the gas-phase reaction Ta(iPr)Cl4 → TaHCl4 + propene was studied in transition-state theory on r2SCAN-D4//PBE0-D3(BJ) (remark: not checked against measurements; the saddle lies below the separated products), where its base-10 logarithm of the high-pressure limiting rate constant (in s⁻¹) at 200 °C equals 1.4, its base-10 logarithm of the high-pressure limiting rate constant (in s⁻¹) at 300 °C equals 3.4 and its base-10 logarithm of the high-pressure limiting rate constant (in s⁻¹) at 400 °C equals 4.8.
Within transition-state theory on r2SCAN-D4//ωB97M-V, the gas-phase reaction Ti(vinyl)Cl3 → TiHCl3 + C2H2 (remark: not checked against measurements; the saddle lies below the separated products) is found to have a base-10 logarithm of the high-pressure limiting rate constant (in s⁻¹) at 200 °C of -8.3, a base-10 logarithm of the high-pressure limiting rate constant (in s⁻¹) at 300 °C of -4.5 and a base-10 logarithm of the high-pressure limiting rate constant (in s⁻¹) at 400 °C of -1.8.
the gas-phase reaction Pb(NEtMe)4 → Pb(NHMe)(NEtMe)3 + C2H4 was studied in transition-state theory on ωB97M-V//PBE0-D3(BJ) (remark: not checked against measurements), where its base-10 logarithm of the high-pressure limiting rate constant (in s⁻¹) at 200 °C equals -15.2, its base-10 logarithm of the high-pressure limiting rate constant (in s⁻¹) at 300 °C equals -10.2 and its base-10 logarithm of the high-pressure limiting rate constant (in s⁻¹) at 400 °C equals -6.7.
the gas-phase reaction Te(OEt)2 → Te(OH)(OEt) + C2H4 was studied in transition-state theory on r2SCAN-D4//PBE0-D3(BJ) (remark: not checked against measurements), where its base-10 logarithm of the high-pressure limiting rate constant (in s⁻¹) at 200 °C equals -10.1, its base-10 logarithm of the high-pressure limiting rate constant (in s⁻¹) at 300 °C equals -5.8 and its base-10 logarithm of the high-pressure limiting rate constant (in s⁻¹) at 400 °C equals -2.7.
the gas-phase reaction BiH2(OEt) → BiH2(OH) + C2H4 was studied in transition-state theory on CCSD(T)//PBE0-D3(BJ) (remark: not checked against measurements), where its base-10 logarithm of the high-pressure limiting rate constant (in s⁻¹) at 200 °C equals -14.1, its base-10 logarithm of the high-pressure limiting rate constant (in s⁻¹) at 300 °C equals -9.2 and its base-10 logarithm of the high-pressure limiting rate constant (in s⁻¹) at 400 °C equals -5.8.
Within transition-state theory on CCSD(T)//ωB97M-V, the gas-phase reaction TaEt5 → TaHEt4 + C2H4 (remark: not checked against measurements; the saddle lies below the separated products) is found to have a base-10 logarithm of the high-pressure limiting rate constant (in s⁻¹) at 200 °C of 2.0, a base-10 logarithm of the high-pressure limiting rate constant (in s⁻¹) at 300 °C of 3.9 and a base-10 logarithm of the high-pressure limiting rate constant (in s⁻¹) at 400 °C of 5.2.
the gas-phase reaction SbH2(NEtMe) → SbH2(NHMe) + C2H4 was studied in transition-state theory on r2SCAN-D4//PBE0-D3(BJ) (remark: not checked against measurements), where its base-10 logarithm of the high-pressure limiting rate constant (in s⁻¹) at 200 °C equals -13.6, its base-10 logarithm of the high-pressure limiting rate constant (in s⁻¹) at 300 °C equals -8.9 and its base-10 logarithm of the high-pressure limiting rate constant (in s⁻¹) at 400 °C equals -5.6.
Within transition-state theory on CCSD(T)//PBE0-D3(BJ), the gas-phase reaction SiH2Me2 → SiHMe + CH4 (remark: not checked against measurements) is found to have a base-10 logarithm of the high-pressure limiting rate constant (in s⁻¹) at 200 °C of -20.2, a base-10 logarithm of the high-pressure limiting rate constant (in s⁻¹) at 300 °C of -14.2 and a base-10 logarithm of the high-pressure limiting rate constant (in s⁻¹) at 400 °C of -10.0.
the gas-phase reaction HfCp(OiPr)3 → HfCp(OH)(OiPr)2 + propene was studied in transition-state theory on r2SCAN-D4//PBE0-D3(BJ) (remark: not checked against measurements), where its base-10 logarithm of the high-pressure limiting rate constant (in s⁻¹) at 200 °C equals -13.2, its base-10 logarithm of the high-pressure limiting rate constant (in s⁻¹) at 300 °C equals -8.4 and its base-10 logarithm of the high-pressure limiting rate constant (in s⁻¹) at 400 °C equals -5.1.
Within transition-state theory on CCSD(T)//PBE0-D3(BJ), the gas-phase reaction Mg(NHMe)2 → MgH(NHMe) + HN=CH2 (remark: not checked against measurements; the saddle lies below the separated products) is found to have a base-10 logarithm of the high-pressure limiting rate constant (in s⁻¹) at 200 °C of -2.4, a base-10 logarithm of the high-pressure limiting rate constant (in s⁻¹) at 300 °C of 0.3 and a base-10 logarithm of the high-pressure limiting rate constant (in s⁻¹) at 400 °C of 2.3.
Within transition-state theory on ωB97M(2)//PBE0-D3(BJ), the gas-phase reaction TiCp2(OiPr)2 → TiCp2H(OiPr) + Me2CO (remark: not checked against measurements) is found to have a base-10 logarithm of the high-pressure limiting rate constant (in s⁻¹) at 200 °C of -9.3, a base-10 logarithm of the high-pressure limiting rate constant (in s⁻¹) at 300 °C of -5.4 and a base-10 logarithm of the high-pressure limiting rate constant (in s⁻¹) at 400 °C of -2.7.
the gas-phase reaction W(NtBu)2H(NMe2) → W(NtBu)2 + HNMe2 was studied in transition-state theory on ωB97M(2)//PBE0-D3(BJ) (remark: not checked against measurements; the saddle lies below the separated products), where its base-10 logarithm of the high-pressure limiting rate constant (in s⁻¹) at 200 °C equals -18.1, its base-10 logarithm of the high-pressure limiting rate constant (in s⁻¹) at 300 °C equals -11.7 and its base-10 logarithm of the high-pressure limiting rate constant (in s⁻¹) at 400 °C equals -7.2.
the gas-phase reaction BCl2(NHiPr) → BHCl2 + HN=CMe2 was studied in transition-state theory on PBE0-D3(BJ) (remark: not checked against measurements; the saddle lies below the separated products), where its base-10 logarithm of the high-pressure limiting rate constant (in s⁻¹) at 200 °C equals -10.8, its base-10 logarithm of the high-pressure limiting rate constant (in s⁻¹) at 300 °C equals -6.6 and its base-10 logarithm of the high-pressure limiting rate constant (in s⁻¹) at 400 °C equals -3.6.
Within transition-state theory on CCSD(T)//PBE0-D3(BJ), the gas-phase reaction WHCl4 → WCl3 + HCl (remark: not checked against measurements; a large T1 diagnostic; the program warned about an electronic state; the products need a change of spin) is found to have a base-10 logarithm of the high-pressure limiting rate constant (in s⁻¹) at 200 °C of -5.9, a base-10 logarithm of the high-pressure limiting rate constant (in s⁻¹) at 300 °C of -2.4 and a base-10 logarithm of the high-pressure limiting rate constant (in s⁻¹) at 400 °C of 0.1.
Within transition-state theory on CCSD(T)//PBE0-D3(BJ), the gas-phase reaction BH2I → BH + HI (remark: not checked against measurements; the saddle lies below the separated products) is found to have a base-10 logarithm of the high-pressure limiting rate constant (in s⁻¹) at 200 °C of -28.9, a base-10 logarithm of the high-pressure limiting rate constant (in s⁻¹) at 300 °C of -21.3 and a base-10 logarithm of the high-pressure limiting rate constant (in s⁻¹) at 400 °C of -15.8.
Within transition-state theory on PBE0-D3(BJ), the gas-phase reaction P(OMe)3 → PH(OMe)2 + HCHO (remark: not checked against measurements) is found to have a base-10 logarithm of the high-pressure limiting rate constant (in s⁻¹) at 200 °C of -16.0, a base-10 logarithm of the high-pressure limiting rate constant (in s⁻¹) at 300 °C of -11.0 and a base-10 logarithm of the high-pressure limiting rate constant (in s⁻¹) at 400 °C of -7.4.
the gas-phase reaction ZnHI → Zn + HI was studied in transition-state theory on ωB97M-V//PBE0-D3(BJ) (remark: not checked against measurements; spin-contaminated), where its base-10 logarithm of the high-pressure limiting rate constant (in s⁻¹) at 200 °C equals -16.0, its base-10 logarithm of the high-pressure limiting rate constant (in s⁻¹) at 300 °C equals -10.8 and its base-10 logarithm of the high-pressure limiting rate constant (in s⁻¹) at 400 °C equals -7.1.
the gas-phase reaction SbH2(NiPr2) → SbH3 + iPrN=CMe2 was studied in transition-state theory on PBE0-D3(BJ) (remark: not checked against measurements), where its base-10 logarithm of the high-pressure limiting rate constant (in s⁻¹) at 200 °C equals -14.5, its base-10 logarithm of the high-pressure limiting rate constant (in s⁻¹) at 300 °C equals -9.6 and its base-10 logarithm of the high-pressure limiting rate constant (in s⁻¹) at 400 °C equals -6.2.
Within transition-state theory on PBE0-D3(BJ), the gas-phase reaction GaCl2(NHMe) → GaHCl2 + HN=CH2 (remark: not checked against measurements) is found to have a base-10 logarithm of the high-pressure limiting rate constant (in s⁻¹) at 200 °C of -7.5, a base-10 logarithm of the high-pressure limiting rate constant (in s⁻¹) at 300 °C of -4.0 and a base-10 logarithm of the high-pressure limiting rate constant (in s⁻¹) at 400 °C of -1.5.
Within transition-state theory on ωB97M-V//PBE0-D3(BJ), the gas-phase reaction Sb(NEt2)3 → SbH(NEt2)2 + EtN=CHMe (remark: not checked against measurements) is found to have a base-10 logarithm of the high-pressure limiting rate constant (in s⁻¹) at 200 °C of -15.1, a base-10 logarithm of the high-pressure limiting rate constant (in s⁻¹) at 300 °C of -10.1 and a base-10 logarithm of the high-pressure limiting rate constant (in s⁻¹) at 400 °C of -6.5.
Within transition-state theory on r2SCAN-D4//PBE0-D3(BJ), the gas-phase reaction SiH3(NHtBu) → SiH3(NH2) + Me2C=CH2 (remark: not checked against measurements) is found to have a base-10 logarithm of the high-pressure limiting rate constant (in s⁻¹) at 200 °C of -15.6, a base-10 logarithm of the high-pressure limiting rate constant (in s⁻¹) at 300 °C of -10.4 and a base-10 logarithm of the high-pressure limiting rate constant (in s⁻¹) at 400 °C of -6.8.
the gas-phase reaction Mg(OiPr)2 → MgH(OiPr) + Me2CO was studied in transition-state theory on ωB97M(2)//PBE0-D3(BJ) (remark: not checked against measurements; the saddle lies below the separated products), where its base-10 logarithm of the high-pressure limiting rate constant (in s⁻¹) at 200 °C equals 0.1, its base-10 logarithm of the high-pressure limiting rate constant (in s⁻¹) at 300 °C equals 2.5 and its base-10 logarithm of the high-pressure limiting rate constant (in s⁻¹) at 400 °C equals 4.2.
Within transition-state theory on ωB97M-V//PBE0-D3(BJ), the gas-phase reaction SbH2(OtBu) → SbH2(OH) + Me2C=CH2 (remark: not checked against measurements) is found to have a base-10 logarithm of the high-pressure limiting rate constant (in s⁻¹) at 200 °C of -12.5, a base-10 logarithm of the high-pressure limiting rate constant (in s⁻¹) at 300 °C of -7.9 and a base-10 logarithm of the high-pressure limiting rate constant (in s⁻¹) at 400 °C of -4.7.
the gas-phase reaction InCl2(NHtBu) → InCl2(NH2) + Me2C=CH2 was studied in transition-state theory on r2SCAN-D4//PBE0-D3(BJ) (remark: not checked against measurements), where its base-10 logarithm of the high-pressure limiting rate constant (in s⁻¹) at 200 °C equals -12.7, its base-10 logarithm of the high-pressure limiting rate constant (in s⁻¹) at 300 °C equals -8.1 and its base-10 logarithm of the high-pressure limiting rate constant (in s⁻¹) at 400 °C equals -4.9.
Within transition-state theory on CCSD(T)//PBE0-D3(BJ), the gas-phase reaction S(NEt2)2 → SH(NEt2) + EtN=CHMe (remark: not checked against measurements) is found to have a base-10 logarithm of the high-pressure limiting rate constant (in s⁻¹) at 200 °C of -9.7, a base-10 logarithm of the high-pressure limiting rate constant (in s⁻¹) at 300 °C of -5.6 and a base-10 logarithm of the high-pressure limiting rate constant (in s⁻¹) at 400 °C of -2.8.
the gas-phase reaction Ge(iBu)Cl3 → GeHCl3 + Me2C=CH2 was studied in transition-state theory on ωB97M-V//PBE0-D3(BJ) (remark: not checked against measurements), where its base-10 logarithm of the high-pressure limiting rate constant (in s⁻¹) at 200 °C equals -20.8, its base-10 logarithm of the high-pressure limiting rate constant (in s⁻¹) at 300 °C equals -14.9 and its base-10 logarithm of the high-pressure limiting rate constant (in s⁻¹) at 400 °C equals -10.7.
Within transition-state theory on ωB97M(2)//PBE0-D3(BJ), the gas-phase reaction Si(NMe2)3(NEt2) → Si(NHEt)(NMe2)3 + C2H4 (remark: not checked against measurements) is found to have a base-10 logarithm of the high-pressure limiting rate constant (in s⁻¹) at 200 °C of -18.8, a base-10 logarithm of the high-pressure limiting rate constant (in s⁻¹) at 300 °C of -13.2 and a base-10 logarithm of the high-pressure limiting rate constant (in s⁻¹) at 400 °C of -9.3.
the gas-phase reaction TiCl3(NHiPr) → TiHCl3 + HN=CMe2 was studied in transition-state theory on CCSD(T)//PBE0-D3(BJ) (remark: not checked against measurements; the saddle lies below the separated products), where its base-10 logarithm of the high-pressure limiting rate constant (in s⁻¹) at 200 °C equals -6.7, its base-10 logarithm of the high-pressure limiting rate constant (in s⁻¹) at 300 °C equals -3.2 and its base-10 logarithm of the high-pressure limiting rate constant (in s⁻¹) at 400 °C equals -0.7.
Within transition-state theory on PBE0-D3(BJ), the gas-phase reaction BMe2(OMe) → BHMe2 + HCHO (remark: not checked against measurements) is found to have a base-10 logarithm of the high-pressure limiting rate constant (in s⁻¹) at 200 °C of -14.6, a base-10 logarithm of the high-pressure limiting rate constant (in s⁻¹) at 300 °C of -9.8 and a base-10 logarithm of the high-pressure limiting rate constant (in s⁻¹) at 400 °C of -6.3.
Within transition-state theory on CCSD(T)//PBE0-D3(BJ), the gas-phase reaction SiHMe(OEt)2 → Si(OEt)2 + CH4 (remark: not checked against measurements) is found to have a base-10 logarithm of the high-pressure limiting rate constant (in s⁻¹) at 200 °C of -26.2, a base-10 logarithm of the high-pressure limiting rate constant (in s⁻¹) at 300 °C of -19.2 and a base-10 logarithm of the high-pressure limiting rate constant (in s⁻¹) at 400 °C of -14.4.
Within transition-state theory on r2SCAN-D4//PBE0-D3(BJ), the gas-phase reaction AsH2(vinyl) → AsH3 + C2H2 (remark: not checked against measurements) is found to have a base-10 logarithm of the high-pressure limiting rate constant (in s⁻¹) at 200 °C of -25.5, a base-10 logarithm of the high-pressure limiting rate constant (in s⁻¹) at 300 °C of -18.7 and a base-10 logarithm of the high-pressure limiting rate constant (in s⁻¹) at 400 °C of -13.9.
the gas-phase reaction TaCl4(NMe2) → TaHCl4 + MeN=CH2 was studied in transition-state theory on ωB97M(2)//PBE0-D3(BJ) (remark: not checked against measurements; the saddle lies below the separated products), where its base-10 logarithm of the high-pressure limiting rate constant (in s⁻¹) at 200 °C equals -7.5, its base-10 logarithm of the high-pressure limiting rate constant (in s⁻¹) at 300 °C equals -3.9 and its base-10 logarithm of the high-pressure limiting rate constant (in s⁻¹) at 400 °C equals -1.4.